| Formula | Space group | System | Functional | Mean distance to the nearest neighbour [Å] | Distance between the film's outermost nuclei [Å] | Shortest distance between two atoms [Å] |
|---|---|---|---|---|---|---|
| (0001)-oriented Fe7Ni2 surface | P-3m1 | 21.9 Å slab | r²SCAN | 2.421 | 21.11 | 2.316 |